* Ru (P63/mmc), C-N pair (interstitial C and interstitial N), 96-site supercell, 2.57 Å apart, sharing 3 host neighbours, C beside 6 Ru, N beside 6 Ru: RPBE on rescaled r2SCAN geometries (remark: not checked against measurements) E_bind (> 0 attractive, < 0 repulsive) -0.360 eV